Formula; Case; Method; Remark; q (E_VBM ≤ E_F ≤ E_CBM, Si₀.₇₅Ge₀.₂₅) [e]
a Si dangling bond (backed by one Ge, one O and one Si) with added F near the interface of HfO2/SiO2 on Si0.75Ge0.25(001) strained to Si; 0.6 Å into the Si0.75Ge0.25 from interface 1, the upper (001) face of Si0.75Ge0.25 against SiO2; r2SCAN; "one site in one model; shallow levels aren't counted; a lower structure may be missing"; 0.00